Simulation summary

Calculations on a neutral missing S atom (v$_\text{S}$) in Ti$_{7}$As$_{2}$S$_{2}$ [Imm2] (relative to the pure elements, supercell of 33 atoms) with PET-OMAD-S (machine-learned potential) yield a formation energy of 4.55 eV. Calculations on a neutral Zr vacancy (next to 12 Zr) in Zr7In [Fm-3m] (32-atom cell, In-rich) with PET-OMAD-S (machine-learned potential) yield a formation energy of 1.39 eV. Calculations on neutral interstitial As (As$_\text{i}$) in ordered In$_{0.75}$Ga$_{0.25}$As [Pm] (relative to the pure elements, supercell of 32 atoms) with r2SCAN meta-GGA yield a formation energy of 2.23 eV. With r2SCAN+rVV10, we obtain for a neutral missing Zr atom (v$_\text{Zr}$) in ScAgZrS$_{4}$ [Imma] (relative to the pure elements, supercell of 28 atoms) (remark: doubtful: it includes the strain energy of another functional's geometry) a formation energy of 9.61 eV.